r2SCAN+rVV10 run on one C atom on free-standing monolayer 1H-WSe₂ with two Se vacancies, one in each face and as close as they can be, at the transition state for permeation (remark: bonds of the sheet break open) finished: maximum guest harmonic frequency in the rigid-sheet approximation = 802 cm^-1, harmonic wavenumber ν̃ of the 2nd highest guest mode (rigid membrane) = 798 cm^-1, 3rd highest harmonic frequency of the guest with the sheet frozen, imaginary given as negative = -262 cm^-1
PBEsol on rescaled r2SCAN geometries run on cadmium metal (Cd) [P6₃/mmc], cleavage along the (10-10) plane, split where the atomic layer spacing is 1.71 Å (remark: not checked against measurements) finished: ideal work of separation W_sep to create two unrelaxed surfaces = 1.367 J/m², maximum traction under rigid separation (estimated at the r2SCAN peak-traction opening) = 9.16 GPa
DD-RSH-CAM run on InAl3P4 [P-43m], Pt on In's site, an ordered alloy finished: shortest Pt–P bond length, q = -1 = 2.36 angstrom, displacement of Pt from the lattice site in charge state -1 = 0.17 angstrom, shortest Pt–P bond length, q = -2 = 2.36 angstrom, displacement of Pt from the lattice site in charge state -2 = 0.01 angstrom
HSE run on wurtzite aluminium nitride [P6₃mc], complex formed by a Li-on-Al substitution and a Ca-on-Al substitution, energetically preferred configuration in each charge state (remark: not checked against measurements) finished: relaxation volume in charge state -2 with the Fermi level at the valence band maximum = 15.3 Å^3, relaxation volume for q = -2, EF at the CBM = 1.3 Å^3, dE_f/dε_∥ ((001) biaxial strain, tension positive, charge state -2, EF = E_VBM) = -620 meV/%, minimum ∂E_form/∂ε over orientations, uniaxial tension along [100] with lateral relaxation, charge state -2, Fermi level at Ev = -222 meV/%, maximum strain derivative of the defect formation energy over orientations, uniaxial tension along [100], charge state -2, Fermi level at the VBM = -217 meV/%